* GaSb (gallium antimonide) (F-43m, No. 216), shear plane (111), shear direction [11-2], isotropic tension held at 2 GPa, remaining stresses relaxed, with the hydrostatically expanded crystal as the stress and strain reference: r²SCAN length of the most stretched Ga–Sb bond at 38.5% shear strain 2.795 Å, length of the most stretched Ga–Sb bond at 42% shear strain 2.806 Å, length of the most stretched Ga–Sb bond at 45.5% shear strain 2.819 Å